Simulation summary

Compound  Symmetry  Method  Remark  Result  lab value
GaB₂P₃  P3m1, trigonal  PET-OMAD-S (machine-learned potential)  doubtful: the cell isn't fully relaxed  average lattice thermal conductivity at 300 K 64.67 W/(m·K); phonon thermal conductivity perpendicular to the c-axis at 300 K 78.35 W/(m·K); lattice thermal conductivity in the c direction at 300 K 37.30 W/(m·K); directionally averaged lattice thermal conductivity at 300 K without isotope scattering 69.03 W/(m·K)  -
ordered Sn₀.₅Ge₀.₅  I2₁2₁2₁, orthorhombic  PET-MAD-S 1.6 (machine-learned potential)  metallic, and in good metals electrons carry most of the heat; the lattice part leaves out scattering by electrons, so may be too high  average lattice thermal conductivity at 300 K 12.76 W/(m·K); directionally averaged lattice thermal conductivity at 300 K without isotope scattering 13.33 W/(m·K)  -
ordered ZnS₀.₄Se₀.₆  Imm2, orthorhombic  PET-MAD-S 1.6 (machine-learned potential)  -  average lattice thermal conductivity at 300 K 16.24 W/(m·K); directionally averaged lattice thermal conductivity at 300 K without isotope scattering 17.00 W/(m·K)  -
zinc-blende cadmium sulfide  F4̄3m, cubic  r2SCAN meta-GGA  -  average lattice thermal conductivity at 300 K 16.24 W/(m·K); directionally averaged lattice thermal conductivity at 300 K without isotope scattering 17.14 W/(m·K)  CdS (P63mc): thermal conductivity = 20 W/(m K) (300 K, approximate)